Calculated properties

Within PBE+D3(BJ), a neutral hafnium monovacancy in HfNCl (R-3m, rhombohedral) (calculated in a cell of 24 atoms) is found to have a total spin magnetic moment of the cell of 2 Bohr magnetons and a maximum spin magnetic moment on a single atom of 0.350 Bohr magnetons.
A neutral indium monovacancy in ordered InGa0.5Al0.5O3 (P-6m2, hexagonal) (calculated in a cell of 30 atoms) was studied in DFT (PBEsol), where its total spin magnetic moment of the cell equals 3 Bohr magnetons and its maximum spin magnetic moment on a single atom equals 0.295 Bohr magnetons.